Simulation summary

gas-phase reaction [MgEt2]2 → 2 MgEt2
functional: a collision-limit estimate on PBE0-D3(BJ)
remark: not checked against measurements
log10 of the upper-bound first-order rate constant (s⁻¹) in the high-pressure limit at 200 °C: 6.1
log10 of the upper-bound first-order rate constant (s⁻¹) in the high-pressure limit at 300 °C: 8.4
log10 of the upper-bound first-order rate constant (s⁻¹) in the high-pressure limit at 400 °C: 10.0

gas-phase reaction [LaCl3]2 → 2 LaCl3
functional: a collision-limit estimate on ωB97M(2)//PBE0-D3(BJ)
remark: not checked against measurements
log10 of the upper-bound first-order rate constant (s⁻¹) in the high-pressure limit at 200 °C: -3.3
log10 of the upper-bound first-order rate constant (s⁻¹) in the high-pressure limit at 300 °C: 0.7
log10 of the upper-bound first-order rate constant (s⁻¹) in the high-pressure limit at 400 °C: 3.4

gas-phase reaction HfCl3(Me-amd) → HfCl2(Me-amd) + Cl, Me-amd: N,N'-dimethylacetamidinato
functional: a collision-limit estimate on r2SCAN-D4//PBE0-D3(BJ)
remark: not checked against measurements
log10 of the upper-bound first-order rate constant (s⁻¹) in the high-pressure limit at 200 °C: -38.8
log10 of the upper-bound first-order rate constant (s⁻¹) in the high-pressure limit at 300 °C: -29.1
log10 of the upper-bound first-order rate constant (s⁻¹) in the high-pressure limit at 400 °C: -22.4

gas-phase reaction GeMe3(OAc) → GeMe3 + OAc
functional: a collision-limit estimate on ωB97M-V//PBE0-D3(BJ)
remark: not checked against measurements
log10 of the upper-bound first-order rate constant (s⁻¹) in the high-pressure limit at 200 °C: -28.7
log10 of the upper-bound first-order rate constant (s⁻¹) in the high-pressure limit at 300 °C: -20.3
log10 of the upper-bound first-order rate constant (s⁻¹) in the high-pressure limit at 400 °C: -14.4

gas-phase reaction ReH(CO)5 → Re(CO)5 + H
functional: a collision-limit estimate on r2SCAN-D4//PBE0-D3(BJ)
remark: not checked against measurements
log10 of the upper-bound first-order rate constant (s⁻¹) in the high-pressure limit at 200 °C: -15.9
log10 of the upper-bound first-order rate constant (s⁻¹) in the high-pressure limit at 300 °C: -10.2
log10 of the upper-bound first-order rate constant (s⁻¹) in the high-pressure limit at 400 °C: -6.2

gas-phase reaction AlMe2(nBu) → AlMe2 + nBu
functional: a collision-limit estimate on r2SCAN-D4//PBE0-D3(BJ)
remark: not checked against measurements
log10 of the upper-bound first-order rate constant (s⁻¹) in the high-pressure limit at 200 °C: -13.1
log10 of the upper-bound first-order rate constant (s⁻¹) in the high-pressure limit at 300 °C: -7.3
log10 of the upper-bound first-order rate constant (s⁻¹) in the high-pressure limit at 400 °C: -3.3

gas-phase reaction AsCl2(NH2) → AsCl2 + NH2
functional: a collision-limit estimate on PBE0-D3(BJ)
remark: not checked against measurements
log10 of the upper-bound first-order rate constant (s⁻¹) in the high-pressure limit at 200 °C: -13.4
log10 of the upper-bound first-order rate constant (s⁻¹) in the high-pressure limit at 300 °C: -7.9
log10 of the upper-bound first-order rate constant (s⁻¹) in the high-pressure limit at 400 °C: -4.1

gas-phase reaction VH4 → VH3 + H
functional: a collision-limit estimate on CCSD(T)//PBE0-D3(BJ)
remark: not checked against measurements; a large T1 diagnostic
log10 of the upper-bound first-order rate constant (s⁻¹) in the high-pressure limit at 200 °C: -3.2
log10 of the upper-bound first-order rate constant (s⁻¹) in the high-pressure limit at 300 °C: 0.1
log10 of the upper-bound first-order rate constant (s⁻¹) in the high-pressure limit at 400 °C: 2.5

gas-phase reaction In(NMe2)3 → In(NMe2)2 + NMe2
functional: a collision-limit estimate on r2SCAN-D4//PBE0-D3(BJ)
remark: not checked against measurements
log10 of the upper-bound first-order rate constant (s⁻¹) in the high-pressure limit at 200 °C: 0.1
log10 of the upper-bound first-order rate constant (s⁻¹) in the high-pressure limit at 300 °C: 3.6
log10 of the upper-bound first-order rate constant (s⁻¹) in the high-pressure limit at 400 °C: 6.1

gas-phase reaction Zr(vinyl)Cl3 → ZrCl3 + vinyl
functional: a collision-limit estimate on CCSD(T)//PBE0-D3(BJ)
remark: not checked against measurements
log10 of the upper-bound first-order rate constant (s⁻¹) in the high-pressure limit at 200 °C: -17.8
log10 of the upper-bound first-order rate constant (s⁻¹) in the high-pressure limit at 300 °C: -11.5
log10 of the upper-bound first-order rate constant (s⁻¹) in the high-pressure limit at 400 °C: -7.1

the gas-phase reaction ZnCl(NEt2) → ZnCl + NEt2
functional: a collision-limit estimate on r2SCAN-D4//PBE0-D3(BJ)
remark: not checked against measurements
log10 of the upper-bound first-order rate constant (s⁻¹) in the high-pressure limit at 200 °C: -11.1
log10 of the upper-bound first-order rate constant (s⁻¹) in the high-pressure limit at 300 °C: -5.9
log10 of the upper-bound first-order rate constant (s⁻¹) in the high-pressure limit at 400 °C: -2.2

gas-phase reaction SiCl3(NiPr2) → SiCl3 + NiPr2
functional: a collision-limit estimate on PBE0-D3(BJ)
remark: not checked against measurements
log10 of the upper-bound first-order rate constant (s⁻¹) in the high-pressure limit at 200 °C: -21.3
log10 of the upper-bound first-order rate constant (s⁻¹) in the high-pressure limit at 300 °C: -14.0
log10 of the upper-bound first-order rate constant (s⁻¹) in the high-pressure limit at 400 °C: -8.9